DFT results

| Crystal | Space group | System | Functional | Remark | Result |
|---|---|---|---|---|---|
| Cr-Fe-Co compound CrFeCo₂ | I4̄m2, #119 | - | MACE-MPA-0 (machine-learned potential) | - | lowest ω_opt(Γ) (< 0 if imaginary) 122.4 1/cm |
| Ca-Ag-Cu compound CaAg₂Cu₉ | C2/m, #12 | neutral Oᵢ, 36-atom cell | BEEF-vdW | - | D(E) averaged from about 0.4 eV below to about 0.4 eV above EF 0.302 states/eV per atom |
| ordered In₀.₂Ga₀.₄Al₀.₄N | Imm2, #44 | neutral In_Al, 30-atom cell, from the pure elements | DFT-r2SCAN | - | defect formation energy 3.55 eV |
| vanadium(IV) selenide | - | I_Se in a sheet, 4.17% I | HLE16 | - | net μ_spin per cell 13 Bohr magnetons; maximum local spin moment 2.285 Bohr magnetons |
| ordered ScIn₂Te₂.₅S₁.₅ | Pm, #6 | - | r²SCAN+D3(BJ) | - | average bond length from Te to its 3 closest atoms 2.862 angstrom; average bond length from S to its 3 closest atoms 2.605 angstrom |
| MnCo | P-3m1 | - | AM05 | - | D(E) averaged from about 0.2 eV below to about 0.2 eV above EF 1.523 states/eV per atom; mean Fermi velocity ⟨vF⟩ 2.417 10⁵ m/s |
| Sr₃HfFeRuO₉ | P3m1, #156 | - | SCAN+rVV10 | - | D(E) averaged from about 0.4 eV below to about 0.4 eV above EF 0.194 states/eV per atom; degree of spin polarisation around EF 14.85 %; maximum local spin moment 3.918 Bohr magnetons |
| ordered In₀.₂₅Ga₀.₇₅Se | - | 2D slab | r²SCAN+rVV10 | doubtful | electron affinity (EA) 3.99 eV |
| Ga₃BAs₄ | P1, #1 | - | DFT-r2SCAN | - | lattice constant a 3.842 angstrom; unit cell dimension b 6.666 angstrom; lattice parameter c 6.706 angstrom |
| W-Pt compound WPt₃ | P6₃/mmc, #194 | - | DFT-PBEsol | - | D(E) averaged from about 0.2 eV below to about 0.2 eV above EF 0.577 states/eV per atom |
| Nb13Rh3 | Amm2 | - | DFT-r2SCAN | - | D(E) averaged from about 0.4 eV below to about 0.4 eV above EF 0.799 states/eV per atom |
| Ta-Mo compound Ta₃Mo | P2₁/m, #11 | - | DFT-r2SCAN | - | lattice constant a 5.411 angstrom; unit cell dimension b 4.617 angstrom; lattice parameter c 5.646 angstrom; calculated density 15.29 g/cc; mean nearest-neighbour distance 2.745 angstrom; angle β between the conventional lattice vectors a and c 100.4 degrees |
| ordered W₀.₅Mo₀.₅Al | P4mm, #99 | neutral V_W, 32-atom cell | DFT-PBEsol | - | D(E) averaged from about 0.4 eV below to about 0.4 eV above EF 0.517 states/eV per atom |
| Hf-Cu-Al compound HfCu₂Al | P6₃/mmc, #194 | neutral V_Cu, 32-atom cell | r²SCAN+D3(BJ)-ATM | - | D(E) averaged from about 0.4 eV below to about 0.4 eV above EF 0.372 states/eV per atom |
| GdPdBi | F-43m | (110) surface, 11.8 Å film | DFT-HSE06 | - | magnetic moment per atom 2.34 Bohr magnetons per atom |
| Ta4CN3 | P-6m2 | - | DFT (LDA) | doubtful: it includes the strain energy of another functional's geometry | enthalpy of formation -1.26 eV atom⁻¹ |
| nickel orthogermanate | Fd3̄m, #227 | Cu_Ge, 1 in 8 | PBEsol+DMFT | - | largest persistent d-electron local moment in the paramagnet 1.867 Bohr magnetons; maximum instantaneous local moment of a d shell 1.905 Bohr magnetons |
| Hf3ZrO8 | I-42m | neutral Hf vacancy (site 1 of 2), 24-atom cell | DFT-PBEsol | - | net μ_spin per cell 4 Bohr magnetons; maximum local spin moment 0.601 Bohr magnetons |
| Zr3Co2PdAl3 | P-62m | (10-10) surface, 12.0 Å film | DFT-r2SCAN | - | mean nearest-neighbour distance 2.548 angstrom; film thickness measured between the outermost atomic centers 10.69 angstrom; minimum atomic pair distance r_min 2.484 angstrom |
| Cs₂SnCl₄Br₂ | I4/mmm, #139 | Te_Cl, 1 in 16 | DFT-r2SCAN | - | net μ_spin per cell 1 Bohr magnetons; maximum local spin moment 0.535 Bohr magnetons |
| Y-Rh-Ga compound Y₂RhGa₃ | - | (101̄0) surface slab, about 14 Å thick (on the ordered crystal's own axes), with Al for the outermost Ga | DFT-PBEsol | - | workfunction 3.16 eV |
| Cd4Hg4S5Te3 | Pm | As substituting for Te (site 1 of 3), 1 in 6 | r²SCAN+D3(BJ) | doubtful: the moment doesn't fit the electron count, so bands are partly filled on this k-mesh | net μ_spin per cell 0.667 Bohr magnetons; maximum local spin moment 0.153 Bohr magnetons |
| In₄Al₂N₃P₃ | Cm, #8 | S_P (next to 2 Al and 2 In), 1 in 9 | DFT (LDA) | doubtful: it includes the strain energy of another functional's geometry | energy of substitution -1.49 eV |
| MnPt5P | P4/mmm | neutral N interstitial, 28-atom cell, from the pure elements | DFT-r2SCAN | - | defect formation energy 2.81 eV |